Formula  Space group  System  Functional  DOS near EF (about ±0.2 eV) [states/eV per atom]
ScPt₃Ga₃(0001) surface  R3̄  11.7 Å thin film  r2SCAN+rVV10  0.265
RuB  Immm  (100) surface, 8.7 Å film  GAM  0.493